{"compound": "the aqueous cleavage of the Ge-Si bond of Ge(SiH3)(OH)2-SiH3 (a cluster model of SiGe) by HF with acetic acid", "system": "3 further explicit waters, etchant at 1 mol/L, its parts already together, associative path", "method": "LC-ωPBE-D3(BJ)/SMD//B3LYP-D4", "remark": "this method missed its lab check", "Gibbs free energy of the reactant complex relative to the separated reactants at 25 °C [kJ/mol]": 14.0}
{"compound": "reaction of SiH2(SiH3)-H with H3O⁺ in water that cleaves the Si-H bond by acid hydrolysis (cluster model of silicon)", "system": "3 further explicit waters, etchant at 1 mol/L, direct path with no adduct", "method": "ωB97M-V/SMD//B3LYP-D4", "remark": "this method missed its lab check; probably too high, as the hydronium must stay beside the bond", "Gibbs free energy of the reactant complex relative to the separated reactants at 25 °C [kJ/mol]": 33.0, "Gibbs energy of activation Δ‡G from separated reactants (silicon–oxygen bond formation, silicon–hydrogen bond cleavage and 2 hydrogen transfers, T = 25 °C) [kJ/mol]": 134.0}
{"compound": "the aqueous cleavage of the Si-O bond of SiF3-OTi(OH)3 (a cluster model of a silicate of Ti) by water (helped by H3PO4)", "system": "3 further explicit waters, etchant at 1 mol/L, associative path", "method": "PBE0-D3(BJ)/SMD//B3LYP-D4", "remark": "this method missed its lab check; includes the metal's uptake of water; the metal may hold too few waters; forms with a further bridge, which can be much lower, were left out", "Gibbs free energy of the reactant complex relative to the separated reactants at 25 °C [kJ/mol]": 2.2, "Gibbs energy of activation Δ‡G for TS1 measured from the isolated reactants (formation of the Si-O bond, 25 °C) [kJ/mol]": 26.3, "relative free energy ΔG of the adduct IM1 at 25 °C (separated reactants taken as zero) [kJ/mol]": 11.2, "ΔG‡(TS2, H transfer) measured from the separated reactants at 25 °C [kJ/mol]": 10.4, "second-intermediate free energy referenced to the free reactants (adduct, 25 °C) [kJ/mol]": 0.2, "TS3 free energy referenced to the free reactants (Si-O bond making, 25 °C) [kJ/mol]": 31.0}
{"compound": "aqueous cleavage of the Si-Si bond of SiH-Si at a corner of a ten-atom cage cut from silicon and capped with H, as on a (111) face (a cluster model of silicon) by water (helped by H3PO4)", "system": "3 further explicit waters, etchant at 1 mol/L, associative path", "method": "ωB97M-V/SMD//B3LYP-D4", "remark": "this method missed its lab check", "Gibbs free energy of the reactant complex relative to the separated reactants at 25 °C [kJ/mol]": 27.8, "free energy of TS1 (Si–O formation with H transfer) relative to the isolated reactants at 25 °C [kJ/mol]": 158.6, "relative free energy ΔG of the adduct IM1 at 25 °C (separated reactants taken as zero) [kJ/mol]": 144.3, "Gibbs free energy of the second intermediate (bond cleaved, new group on the central atom) relative to the separated reactants at 25 °C [kJ/mol]": 136.8, "relative Gibbs energy of the post-reaction complex (25 °C, separated reactants as zero) [kJ/mol]": -11.1}
{"compound": "hydrolysis of the Si–O bond in the SiO2 cluster model Si(OSiH3)(OH)2-OSiH3 by H2O in aqueous solution", "system": "4 further explicit waters, in pure water, associative path", "method": "ωB97M-V/SMD//B3LYP-D4", "remark": "this method missed its lab check", "Gibbs free energy of the reactant complex relative to the separated reactants at 25 °C [kJ/mol]": 13.2, "Gibbs energy of activation Δ‡G for TS1 measured from the isolated reactants (formation of the Si-O bond, 25 °C) [kJ/mol]": 56.6, "relative free energy ΔG of the adduct IM1 at 25 °C (separated reactants taken as zero) [kJ/mol]": 55.1, "relative Gibbs energy of TS2 (2 H transfers, 25 °C, separated reactants = 0) [kJ/mol]": 81.1, "second-intermediate free energy referenced to the free reactants (adduct, 25 °C) [kJ/mol]": 80.7, "Gibbs free energy of the third intermediate (adduct) relative to the separated reactants at 25 °C [kJ/mol]": 70.1}
{"compound": "aqueous-phase hydrolysis of the Si-O linkage by H3O⁺ in the SiF3-OSi(OH)3 cluster representing SiO2", "system": "4 further explicit waters, etchant at 1 mol/L, associative path", "method": "ωB97M-V/C-PCM//B3LYP-D4", "remark": "this method missed its lab check; probably too high, as the hydronium must stay beside the bond", "Gibbs free energy of the reactant complex relative to the separated reactants at 25 °C [kJ/mol]": 32.8, "Gibbs energy of activation Δ‡G for TS1 measured from the isolated reactants (formation of the Si-O bond, 25 °C) [kJ/mol]": 50.8, "relative free energy ΔG of the adduct IM1 at 25 °C (separated reactants taken as zero) [kJ/mol]": 40.8, "second-intermediate free energy referenced to the free reactants (adduct, 25 °C) [kJ/mol]": 60.5, "relative Gibbs energy of the third transition state (hydrogen transfer, 25 °C, separated reactants = 0) [kJ/mol]": 67.9, "Gibbs free energy of the third intermediate (adduct) relative to the separated reactants at 25 °C [kJ/mol]": 62.6}
{"compound": "HF2⁻(aq) with NH4⁺(aq) cleaving the Si-Si bond of SiH2-Si on an edge of a ten-atom silicon cluster capped with H modelling a (100) surface", "system": "3 further explicit waters, etchant at 1 mol/L, its parts already together, associative path", "method": "LC-ωPBE-D3(BJ)/SMD//B3LYP-D4", "remark": "this method missed its lab check", "Gibbs free energy of the reactant complex relative to the separated reactants at 25 °C [kJ/mol]": 19.9, "Gibbs free energy of the first transition state (Si-F bond formation and 2 H transfers) relative to the separated reactants at 25 °C [kJ/mol]": 79.5, "relative free energy ΔG of the adduct IM1 at 25 °C (separated reactants taken as zero) [kJ/mol]": 69.4, "Gibbs free energy of the second intermediate (bond cleaved, new group on the central atom) relative to the separated reactants at 25 °C [kJ/mol]": 114.6, "relative Gibbs energy of the third transition state (hydrogen transfer, 25 °C, separated reactants = 0) [kJ/mol]": 117.1, "relative Gibbs energy of the post-reaction complex (25 °C, separated reactants as zero) [kJ/mol]": -27.8}
{"compound": "hydrolysis of the Ti–O bond in the TiO2 cluster model Ti(OH)F2-OTi(OH)3 by H2O in aqueous solution", "system": "3 further explicit waters, in pure water, hydrolysis", "method": "ωB97M-V/SMD//B3LYP-D4", "remark": "this method missed its lab check; includes the metal's uptake of water; the metal may hold too few waters; forms with a further bridge, which can be much lower, were left out", "Gibbs free energy of the reactant complex relative to the separated reactants at 25 °C [kJ/mol]": -28.1, "free energy barrier to Ti–O bond breaking measured from the isolated reactants at 25 °C [kJ/mol]": 12.8, "relative Gibbs energy of the post-reaction complex (25 °C, separated reactants as zero) [kJ/mol]": -5.5}
{"compound": "the aqueous cleavage of the Ge-H bond of Ge(SiH3)3-H (a cluster model of SiGe) by OH⁻ with N(CH3)4⁺", "system": "3 further explicit waters, etchant at 1 mol/L, its parts already together, direct path with no adduct", "method": "ωB97M-V/SMD//B3LYP-D4", "remark": "this method missed its lab check", "Gibbs free energy of the reactant complex relative to the separated reactants at 25 °C [kJ/mol]": 29.2, "free energy at 25 °C of the bond-cleaved intermediate with a new group on the centre, relative to the isolated reactants [kJ/mol]": 114.3, "relative Gibbs energy of the post-reaction complex (25 °C, separated reactants as zero) [kJ/mol]": 22.8}
{"compound": "the aqueous cleavage of the Sc-O bond of Sc(OH)2(H2O)-OSi(OH)3 (a cluster model of a silicate of Sc) by OH⁻", "system": "3 further explicit waters, etchant at 1 mol/L, hydrolysis", "method": "PBE0-D3(BJ)/SMD//B3LYP-D4", "remark": "this method missed its lab check; includes the metal's uptake of water; the metal may hold too few waters; forms with a further bridge, which can be much lower, were left out", "Gibbs free energy of the reactant complex relative to the separated reactants at 25 °C [kJ/mol]": -62.5, "free energy barrier to Sc–O bond breaking measured from the isolated reactants at 25 °C [kJ/mol]": -21.6, "relative Gibbs energy of the post-reaction complex (25 °C, separated reactants as zero) [kJ/mol]": -45.9}
{"compound": "Ge–O rupture in Ge(GeH3)(OH)2–OGeH3 by HCl in aqueous medium (cluster model, native GeOx)", "system": "3 further explicit waters, etchant at 1 mol/L, its parts already together, associative path", "method": "r2SCAN-D4/SMD//B3LYP-D4", "remark": "this method missed its lab check", "Gibbs free energy of the reactant complex relative to the separated reactants at 25 °C [kJ/mol]": 4.2, "free energy of TS1 (Ge–Cl formation with H transfer) relative to the isolated reactants at 25 °C [kJ/mol]": 20.1, "ΔG(separated reactants → intermediate adduct) at 25 °C [kJ/mol]": 16.8, "Gibbs free energy of TS2 (Ge–O bond cleavage) relative to the separated reactants at 25 °C [kJ/mol]": 24.5, "relative Gibbs energy of the post-reaction complex (25 °C, separated reactants as zero) [kJ/mol]": 13.8}
{"compound": "wet-etch step in which aqueous F⁻ breaks the Si-Ge bond of the SiGe cluster model SiH2(GeH3)-GeH3", "system": "no further explicit waters, etchant at 1 mol/L, associative path", "method": "DLPNO-CCSD(T)/CBS//B3LYP-D4 plus ωB97M-V/SMD solvation", "remark": "this method missed its lab check; with so few waters the separated reactants lie too high, so the etchant seems too reactive", "Gibbs free energy of the reactant complex relative to the separated reactants at 25 °C [kJ/mol]": 16.6, "ΔG(separated reactants → intermediate adduct) at 25 °C [kJ/mol]": -35.5, "relative Gibbs energy of the post-reaction complex (25 °C, separated reactants as zero) [kJ/mol]": -16.4}
{"compound": "peracetic acid oxidation of the Si–C bond of the low-k organosilicate model cluster Si(OH)F2–CH3 in water", "system": "3 further explicit waters, etchant at 1 mol/L, multistep oxidation", "method": "ωB97M-V/SMD//B3LYP-D4", "remark": "this method missed its lab check", "Gibbs free energy of the reactant complex relative to the separated reactants at 25 °C [kJ/mol]": 22.0, "Gibbs energy of the first transition state relative to the separated reactants (2 Si-O bonds form and 3 H transfers, 25 °C) [kJ/mol]": 94.8, "ΔG(separated reactants → intermediate adduct) at 25 °C [kJ/mol]": 50.7, "relative Gibbs energy of the post-reaction complex (25 °C, separated reactants as zero) [kJ/mol]": -314.3}
{"compound": "wet-etch step in which aqueous F⁻ breaks the Ti-O bond of the TiO2 cluster model Ti(OH)3-OTi(OH)3", "system": "1 further explicit water, etchant at 1 mol/L, a path on which the metal first binds the new group", "method": "LC-ωPBE-D3(BJ)/SMD//B3LYP-D4", "remark": "this method missed its lab check; includes the metal's uptake of water; the metal may hold too few waters; with so few waters the separated reactants lie too high, so the etchant seems too reactive; forms with a further bridge, which can be much lower, were left out", "Gibbs free energy of the reactant complex relative to the separated reactants at 25 °C [kJ/mol]": -26.1, "Gibbs energy of activation Δ‡G for TS1 measured from the isolated reactants (formation of the Ti-F bond, 25 °C) [kJ/mol]": -4.8, "Gibbs free energy change from the separated reactants to the bond-intact intermediate bearing a new non-water ligand on the metal center at 25 °C [kJ/mol]": -48.7, "Gibbs free energy of TS2 (Ti–O bond cleavage) relative to the separated reactants at 25 °C [kJ/mol]": -5.4, "relative Gibbs energy of the post-reaction complex (25 °C, separated reactants as zero) [kJ/mol]": -21.9}
{"compound": "the aqueous cleavage of the Ge-O bond of Ge(OH)3-OSiH3 (a cluster model of SiGe's oxide) by acid hydrolysis with H3O⁺", "system": "4 further explicit waters, etchant at 1 mol/L, associative path", "method": "r2SCAN-D4/SMD//B3LYP-D4", "remark": "this method missed its lab check; probably too high, as the hydronium must stay beside the bond", "Gibbs free energy of the reactant complex relative to the separated reactants at 25 °C [kJ/mol]": 18.1, "Gibbs energy of activation Δ‡G for TS1 measured from the isolated reactants (formation of the Ge-O bond, 25 °C) [kJ/mol]": 37.5, "relative free energy ΔG of the adduct IM1 at 25 °C (separated reactants taken as zero) [kJ/mol]": 31.1, "ΔG‡(TS2, H transfer) measured from the separated reactants at 25 °C [kJ/mol]": 40.2, "second-intermediate free energy referenced to the free reactants (adduct, 25 °C) [kJ/mol]": 37.5, "Gibbs free energy of the third intermediate (adduct) relative to the separated reactants at 25 °C [kJ/mol]": 44.1}
{"compound": "aqueous cleavage of the Si-As bond of SiH2(OH)-AsH2 (a cluster model of arsenic-doped silicon) by F⁻ with NH4⁺", "system": "3 further explicit waters, etchant at 1 mol/L, its parts already together, associative path", "method": "ωB97M-V/C-PCM//B3LYP-D4", "remark": "this method missed its lab check", "Gibbs free energy of the reactant complex relative to the separated reactants at 25 °C [kJ/mol]": 22.2, "Gibbs energy of activation Δ‡G for TS1 measured from the isolated reactants (formation of the Si-F bond, 25 °C) [kJ/mol]": 38.4, "relative free energy ΔG of the adduct IM1 at 25 °C (separated reactants taken as zero) [kJ/mol]": 24.4, "Gibbs free energy of TS2 (Si–As bond cleavage) relative to the separated reactants at 25 °C [kJ/mol]": 25.9, "Gibbs free energy of the second intermediate (bond cleaved, new group on the central atom) relative to the separated reactants at 25 °C [kJ/mol]": 11.7, "relative Gibbs energy of the third transition state (hydrogen transfer, 25 °C, separated reactants = 0) [kJ/mol]": 13.0}
{"compound": "the aqueous cleavage of the Si-O bond of Si(CH=CH2)(CH3)2-OSiH3 (a cluster model of a silylated oxide or low-k film) by water (helped by H3PO4)", "system": "3 further explicit waters, etchant at 1 mol/L, associative path", "method": "r2SCAN-D4/SMD//B3LYP-D4", "remark": "this method missed its lab check", "Gibbs free energy of the reactant complex relative to the separated reactants at 25 °C [kJ/mol]": 16.1, "Gibbs free energy of the first transition state (Si-O bond formation and 2 H transfers) relative to the separated reactants at 25 °C [kJ/mol]": 102.2, "ΔG(separated reactants → intermediate adduct) at 25 °C [kJ/mol]": 102.6, "relative Gibbs energy of the post-reaction complex (25 °C, separated reactants as zero) [kJ/mol]": 27.8}
{"compound": "H3PO4-assisted hydrolysis of the Si–N bond in the SiBN cluster model Si(NH2)3-NHBH2 in aqueous solution", "system": "3 further explicit waters, etchant at 1 mol/L, associative path", "method": "ωB97M-V/SMD//B3LYP-D4", "remark": "this method missed its lab check", "Gibbs free energy of the reactant complex relative to the separated reactants at 25 °C [kJ/mol]": -8.7, "Gibbs energy of activation Δ‡G for TS1 measured from the isolated reactants (formation of the Si-O bond, 25 °C) [kJ/mol]": 8.0, "relative free energy ΔG of the adduct IM1 at 25 °C (separated reactants taken as zero) [kJ/mol]": -16.9, "relative Gibbs energy of TS2 (2 H transfers, 25 °C, separated reactants = 0) [kJ/mol]": -11.3, "second-intermediate free energy referenced to the free reactants (adduct, 25 °C) [kJ/mol]": -64.0, "Gibbs free energy of the third intermediate (adduct) relative to the separated reactants at 25 °C [kJ/mol]": -46.7}
{"compound": "aqueous-phase oxidation of the germanium–silicon bond in Ge(SiH3)2(OH)-SiH3 (a model cluster for SiGe) using H2O2 as the oxidant along with HF", "system": "3 further explicit waters, etchant at 1 mol/L, its parts already together, multistep oxidation", "method": "LC-ωPBE-D3(BJ)/SMD//B3LYP-D4", "remark": "this method missed its lab check", "Gibbs free energy of the reactant complex relative to the separated reactants at 25 °C [kJ/mol]": 13.9, "Gibbs energy of activation Δ‡G for TS1 measured from the isolated reactants (formation of the Si-F bond, 25 °C) [kJ/mol]": 63.1, "IM1 Gibbs energy minus the sum of the isolated reactant Gibbs energies (bond unbroken, T = 25 °C) [kJ/mol]": 48.3, "Gibbs free energy of TS2 (Ge–Si bond cleavage) relative to the separated reactants at 25 °C [kJ/mol]": 79.4, "ΔG(INT2) vs. separated reactants (bond broken, site left vacant, 25 °C) [kJ/mol]": 49.3, "Gibbs energy of the third transition state relative to the separated reactants (Ge-O forms, O-O breaks and 3 H transfers, 25 °C) [kJ/mol]": 118.1}
{"compound": "aqueous cleavage of the Si-O bond of Si(OH)3-OSO2OH (a cluster model of SiO2 in sulfuric acid) by H3PO4 with H3O⁺", "system": "3 further explicit waters, etchant at 1 mol/L, its parts already together, associative path", "method": "ωB97M-V/C-PCM//B3LYP-D4", "remark": "this method missed its lab check", "Gibbs free energy of the reactant complex relative to the separated reactants at 25 °C [kJ/mol]": 9.9, "free energy of TS1 (Si–O formation with H transfer) relative to the isolated reactants at 25 °C [kJ/mol]": 44.4, "relative free energy ΔG of the adduct IM1 at 25 °C (separated reactants taken as zero) [kJ/mol]": 38.4, "ΔG‡(TS2, H transfer) measured from the separated reactants at 25 °C [kJ/mol]": 27.2, "second-intermediate free energy referenced to the free reactants (adduct, 25 °C) [kJ/mol]": 18.0, "G(TS3, Si-O breaking) − ΣG(isolated reactants) at 25 °C [kJ/mol]": 21.8}
{"compound": "rupture of the Si-N bond of Si(OH)2F-NHSiH3 (cluster model of silicon nitride) in aqueous solution by the anion HO2⁻ with its O-O bond kept", "system": "3 further explicit waters, etchant at 1 mol/L, associative path", "method": "DLPNO-CCSD(T)/CBS//B3LYP-D4 plus ωB97M-V/SMD solvation", "remark": "this method missed its lab check", "Gibbs free energy of the reactant complex relative to the separated reactants at 25 °C [kJ/mol]": -19.7, "Gibbs energy of activation Δ‡G for TS1 measured from the isolated reactants (formation of the Si-O bond, 25 °C) [kJ/mol]": 9.8, "relative free energy ΔG of the adduct IM1 at 25 °C (separated reactants taken as zero) [kJ/mol]": -17.0, "second-intermediate free energy referenced to the free reactants (adduct, 25 °C) [kJ/mol]": 12.7, "G(TS3, Si-N breaking) − ΣG(isolated reactants) at 25 °C [kJ/mol]": 22.1, "relative Gibbs energy of the post-reaction complex (25 °C, separated reactants as zero) [kJ/mol]": -41.6}
{"compound": "H3PO4 attack with Si–N bond breaking at the SiF2-NH site of a SiF2NH(SiH2NH)3 ring cluster representing silicon nitride in aqueous medium", "system": "3 further explicit waters, etchant at 1 mol/L, associative path", "method": "ωB97M-V/C-PCM//B3LYP-D4", "remark": "this method missed its lab check", "Gibbs free energy of the reactant complex relative to the separated reactants at 25 °C [kJ/mol]": 29.7, "free energy of TS1 (Si–O formation with H transfer) relative to the isolated reactants at 25 °C [kJ/mol]": 51.7, "relative free energy ΔG of the adduct IM1 at 25 °C (separated reactants taken as zero) [kJ/mol]": -5.0, "second-intermediate free energy referenced to the free reactants (adduct, 25 °C) [kJ/mol]": 1.0, "Gibbs free energy of TS2 (Si–N bond cleavage) relative to the separated reactants at 25 °C [kJ/mol]": 28.7, "relative Gibbs energy of the post-reaction complex (25 °C, separated reactants as zero) [kJ/mol]": -26.0}
{"compound": "hydrolysis of the In–P bond in the InP cluster model In(OH)2(H2O)-PH2 by H2O in aqueous solution", "system": "3 further explicit waters, in pure water, hydrolysis", "method": "DLPNO-CCSD(T)/CBS//B3LYP-D4 plus ωB97M-V/SMD solvation", "remark": "this method missed its lab check; includes the metal's uptake of water; the metal may hold too few waters", "Gibbs free energy of the reactant complex relative to the separated reactants at 25 °C [kJ/mol]": -0.8, "relative Gibbs energy of the post-reaction complex (25 °C, separated reactants as zero) [kJ/mol]": 24.9}
{"compound": "cleavage of the Zr-O bond in Zr(OSiH3)2(OH)-OSiH3 (a model cluster for Zr silicate) by aqueous H3PO4", "system": "3 further explicit waters, etchant at 1 mol/L, a path on which the metal first binds the new group", "method": "r2SCAN-D4/SMD//B3LYP-D4", "remark": "this method missed its lab check; includes the metal's uptake of water; the metal may hold too few waters; forms with a further bridge, which can be much lower, were left out", "Gibbs free energy of the reactant complex relative to the separated reactants at 25 °C [kJ/mol]": -51.8, "Gibbs energy of activation Δ‡G for TS1 measured from the isolated reactants (formation of the Zr-O bond, 25 °C) [kJ/mol]": -12.8, "Gibbs energy change at 25 °C from the separated reactants to the first intermediate (bond uncleaved, metal bearing a new group other than water) [kJ/mol]": -69.0, "second-intermediate free energy referenced to the free reactants (bond not yet broken, entering group other than water bonded to the metal, 25 °C) [kJ/mol]": -47.5, "G(TS3, Zr-O breaking) − ΣG(isolated reactants) at 25 °C [kJ/mol]": -14.0, "relative Gibbs energy of the post-reaction complex (25 °C, separated reactants as zero) [kJ/mol]": -43.1}
{"compound": "the aqueous cleavage of the Si-O bond of SiF3-OSi(OH)3 (a cluster model of SiO2) by F⁻", "system": "6 further explicit waters, etchant at 1 mol/L, associative path", "method": "LC-ωPBE-D3(BJ)/SMD//B3LYP-D4", "remark": "this method missed its lab check", "Gibbs free energy of the reactant complex relative to the separated reactants at 25 °C [kJ/mol]": 0.7, "Gibbs energy of activation Δ‡G for TS1 measured from the isolated reactants (formation of the Si-F bond, 25 °C) [kJ/mol]": 3.2, "relative free energy ΔG of the adduct IM1 at 25 °C (separated reactants taken as zero) [kJ/mol]": -45.1, "ΔG of TS2 vs. separated reactants (Si–O formation, 25 °C) [kJ/mol]": -22.2, "second-intermediate free energy referenced to the free reactants (adduct, 25 °C) [kJ/mol]": -45.8, "Gibbs free energy of the third intermediate (adduct) relative to the separated reactants at 25 °C [kJ/mol]": -24.9}
{"compound": "the aqueous oxidation of the Ge-Ge bond of GeH(GeH3)2-GeH3 (a cluster model of germanium) by ClO⁻", "system": "3 further explicit waters, etchant at 1 mol/L, one-step oxidation", "method": "LC-ωPBE-D3(BJ)/SMD//B3LYP-D4", "remark": "this method missed its lab check", "Gibbs free energy of the reactant complex relative to the separated reactants at 25 °C [kJ/mol]": 25.9, "Gibbs energy of the transition state relative to the separated reactants (2 Ge-O bonds form, Ge-Ge breaks and O-Cl breaks, 25 °C) [kJ/mol]": 150.4, "relative Gibbs energy of the post-reaction complex (25 °C, separated reactants as zero) [kJ/mol]": -289.3}
{"compound": "H3PO4-assisted hydrolysis of the Si–N bond in the SiBN cluster model Si(OH)3-NHBH2 in aqueous solution", "system": "3 further explicit waters, etchant at 1 mol/L, direct path with no adduct", "method": "PBE0-D3(BJ)/SMD//B3LYP-D4", "remark": "this method missed its lab check", "Gibbs free energy of the reactant complex relative to the separated reactants at 25 °C [kJ/mol]": 9.1}
{"compound": "the aqueous cleavage of the Si-N bond of Si(NHSiH3)2(NH2)-NHSiH3 (a cluster model of silicon nitride) by F⁻ with NH4⁺", "system": "3 further explicit waters, etchant at 1 mol/L, its parts already together, associative path", "method": "PBE0-D3(BJ)/SMD//B3LYP-D4", "remark": "this method missed its lab check", "Gibbs free energy of the reactant complex relative to the separated reactants at 25 °C [kJ/mol]": 20.8, "Gibbs energy of activation Δ‡G for TS1 measured from the isolated reactants (formation of the Si-F bond, 25 °C) [kJ/mol]": 51.4, "relative free energy ΔG of the adduct IM1 at 25 °C (separated reactants taken as zero) [kJ/mol]": -5.7, "second-intermediate free energy referenced to the free reactants (adduct, 25 °C) [kJ/mol]": 36.5, "relative Gibbs energy of the third transition state (hydrogen transfer, 25 °C, separated reactants = 0) [kJ/mol]": 41.6, "Gibbs free energy of the third intermediate (adduct) relative to the separated reactants at 25 °C [kJ/mol]": 22.4}
{"compound": "aqueous cleavage of the Ge-Ge bond of Ge(OGeH3)2(GeH3)-GeH3 (a cluster model of germanium under its native oxide) by HF", "system": "3 further explicit waters, etchant at 1 mol/L, associative path", "method": "PBE0-D3(BJ)/SMD//B3LYP-D4", "remark": "this method missed its lab check", "Gibbs free energy of the reactant complex relative to the separated reactants at 25 °C [kJ/mol]": 12.1, "Gibbs free energy of the first transition state (Ge-F bond formation and 2 H transfers) relative to the separated reactants at 25 °C [kJ/mol]": 72.3, "relative free energy ΔG of the adduct IM1 at 25 °C (separated reactants taken as zero) [kJ/mol]": 61.1, "Gibbs free energy of the second intermediate (bond cleaved, new group on the central atom) relative to the separated reactants at 25 °C [kJ/mol]": 112.2, "relative Gibbs energy of the third transition state (hydrogen transfer, 25 °C, separated reactants = 0) [kJ/mol]": 111.0, "relative Gibbs energy of the post-reaction complex (25 °C, separated reactants as zero) [kJ/mol]": 11.5}
{"compound": "Ti-N scission by HF2⁻ at an oxidized Ti nitride surface (aqueous, cluster model TiF3-NH2)", "system": "3 further explicit waters, etchant at 1 mol/L, a path on which the metal first binds the new group", "method": "PBE0-D3(BJ)/SMD//B3LYP-D4", "remark": "this method missed its lab check; includes the metal's uptake of water; the metal may hold too few waters", "Gibbs free energy of the reactant complex relative to the separated reactants at 25 °C [kJ/mol]": -90.3, "Gibbs energy of activation Δ‡G for TS1 measured from the isolated reactants (formation of the Ti-F bond, 25 °C) [kJ/mol]": -56.5, "Gibbs free energy change from the separated reactants to the bond-intact intermediate bearing a new non-water ligand on the metal center at 25 °C [kJ/mol]": -111.5, "Gibbs free energy of TS2 (Ti–N bond cleavage) relative to the separated reactants at 25 °C [kJ/mol]": -65.7, "relative Gibbs energy of the post-reaction complex (25 °C, separated reactants as zero) [kJ/mol]": -139.9}
{"compound": "aqueous Sn(OH)3-OSn(OH)3 + HF2⁻ reaction (Sn–O cleavage, SnO2 cluster model)", "system": "2 further explicit waters, etchant at 1 mol/L, a path on which the metal first binds the new group", "method": "ωB97M-V/SMD//B3LYP-D4", "remark": "this method missed its lab check; includes the metal's uptake of water; the metal may hold too few waters; forms with a further bridge, which can be much lower, were left out", "Gibbs free energy of the reactant complex relative to the separated reactants at 25 °C [kJ/mol]": -45.4, "free energy of TS1 (Sn–F formation with H transfer) relative to the isolated reactants at 25 °C [kJ/mol]": -34.7, "Gibbs energy change at 25 °C from the separated reactants to the first intermediate (bond uncleaved, metal bearing a new group other than water) [kJ/mol]": -98.7, "ΔG of TS2 vs. separated reactants (Sn–F formation, 25 °C) [kJ/mol]": -84.5, "second-intermediate free energy referenced to the free reactants (bond not yet broken, entering group other than water bonded to the metal, 25 °C) [kJ/mol]": -148.5, "G(TS3, Sn-O breaking) − ΣG(isolated reactants) at 25 °C [kJ/mol]": -95.5}
{"compound": "cleavage of the Si–N bond of the silicon nitride cluster model Si(OH)3-NH2 by HF in aqueous solution", "system": "4 further explicit waters, etchant at 1 mol/L, associative path", "method": "r2SCAN-D4/SMD//B3LYP-D4", "remark": "this method missed its lab check", "Gibbs free energy of the reactant complex relative to the separated reactants at 25 °C [kJ/mol]": -11.3, "Gibbs energy of activation Δ‡G for TS1 measured from the isolated reactants (formation of the Si-F bond, 25 °C) [kJ/mol]": 0.4, "ΔG(separated reactants → intermediate adduct) at 25 °C [kJ/mol]": -45.5, "Gibbs free energy of TS2 (Si–N bond cleavage) relative to the separated reactants at 25 °C [kJ/mol]": -29.7, "relative Gibbs energy of the post-reaction complex (25 °C, separated reactants as zero) [kJ/mol]": -55.0}